SevenNet-l3i5 (machine-learned potential) run on YRuO4 (P21/c), (001) surface, 10.8 Å film finished: specific surface energy = 0.9 J m-2
r²SCAN run on ordered Sc0.4Al0.6N (Imm2, no. 44), C_N (next to 4 Al), 1 in 25 finished: unit cell dimension a = 3.231 Å, lattice parameter b = 16.52 Å, lattice parameter c = 4.498 Å, average distance from the impurity site to the 4 nearest atoms = 2.012 Å, ΔV_atom/V_atom = 0.975 %
HSE run on Sc4RhAu2Ag (R-3m, no. 166) finished: theoretical E_gap = 0.0 eV
r²SCAN run on MnIr3Al2 (10-10) surface (P-3m1, no. 164), 3.7 Å film (remark: doubtful) finished: work function = 4.7 eV